an As vacancy near the interface of Al2O3 on In0.5Ga0.5As(110), 0.6 Å into the In0.5Ga0.5As from interface 1, the upper (110) face of In0.5Ga0.5As against Al2O3, at a site bonded to 1 Al + 2 Ga + 1 In / TASK (remark: one site in one model; a metastable level in HSE06; includes a wider rearrangement of the stack; not converged with the cell's size; the same calculation in HSE06 missed its lab check) / transition level above valence band of In0.5Ga0.5As (0/-1) 0.26 eV